Calculated properties

Within r2SCAN+U, Li2Er2Cr4O15 (space group P1) (remark: 4f moments left out; the magnetic order is undecided) is found to have a largest atomic moment of 0.79 μB, a magnetisation of 0.07 T and a lead of parallel spins over the best other order of 0.0 meV per magnetic atom.

Within r2SCAN, tetragonal FeV2O6 (space group P4_2/mnm) is found to have a largest atomic moment of 3.76 μB, a magnetisation of 0.53 T, a size of the spin polarisation at Fermi level of 100 % and a lead of parallel spins over the best other order of -32.7 meV per magnetic atom.